Computed values

Q: What does r²SCAN+rVV10 give for amorphous Al69Ti31 oxide (remark: a learned potential made the glass)?
A: The κ_min (Cahill-Pohl, 300 K) is 1.4 W m-1 K-1, the Cahill minimum lattice thermal conductivity κ_min at high temperature is 1.8 W m-1 K-1, the longitudinal elastic wave speed is 7.52 km/s and the transverse speed of sound is 4.02 km/s.

Q: What does r²SCAN+rVV10 give for amorphous Zr90Ti10 oxide (remark: a learned potential made the glass)?
A: The κ_min (Cahill-Pohl, 300 K) is 1.1 W m-1 K-1, the Cahill minimum lattice thermal conductivity κ_min at high temperature is 1.3 W m-1 K-1, the longitudinal elastic wave speed is 6.11 km/s and the transverse speed of sound is 3.21 km/s.

Q: What does r²SCAN+rVV10 give for a-Ge–As–Te (24 at.% Ge, 32 at.% As and 44 at.% Te) (remark: a learned potential made the glass; its conductivities tend to be high)?
A: The κ_min (Cahill-Pohl, 300 K) is 0.29 W m-1 K-1, the Cahill minimum lattice thermal conductivity κ_min at high temperature is 0.29 W m-1 K-1, the longitudinal elastic wave speed is 2.44 km/s and the transverse speed of sound is 1.35 km/s.

Q: What does r²SCAN+rVV10 give for a-Ge–Te–S (38 at.% Ge, 24 at.% Te and 38 at.% S) (remark: a learned potential made the glass; its conductivities tend to be high)?
A: The κ_min (Cahill-Pohl, 300 K) is 0.33 W m-1 K-1, the Cahill minimum lattice thermal conductivity κ_min at high temperature is 0.34 W m-1 K-1, the longitudinal elastic wave speed is 2.68 km/s and the transverse speed of sound is 1.53 km/s.